Computed values

crystal  space group  system  functional  remark  result
cubic GaN, doped with 10^15.7 cm⁻³ Mg, grown at 1400 °C with anion share 1 and 10^−1 bar of hydrogen, annealed at 800 °C  -  -  VASP (PBEsol with hybrid band edges)  hydrogen from H2 or its compound with the anion, whichever gives it the lower chemical potential  acceptor transition level relative to the VBM 0.127 eV
Cs2O3Zn2  No. 12  -  HSE  -  theoretical electronic band gap 3.33 eV
geikielite (MgO3Ti)  -  -  NEVPT2  -  E(³T_2) of Ni²⁺ 1.01 eV; d–d excitation energy to the ³T_1(F) state of nickel(II) 1.70 eV; energy of the ³T_1(³P) absorption band of Ni²⁺ 3.31 eV
tetragonal PSn  -  (1 1 0) face  r²SCAN  -  vacuum work function 4.29 eV